| Compound | System | Functional | Remark | Surface stress along the 4.72 Å cell edge (tensile positive) [N/m] | Surface stress perpendicular to the 4.72 Å cell edge (tensile positive) [N/m] | Surface shear stress magnitude along the 4.72 Å cell vector [N/m] |
|---|---|---|---|---|---|---|
| free-standing α-PbO₂-type (Pbcn) SnO₂(001) slab with 7 cation layers | clean slab, indexed to a 4.7 × 5.7 × 5.2 Å bulk cell | r²SCAN+rVV10 | not checked against measurements | 3.04 | 2.57 | 0.00 |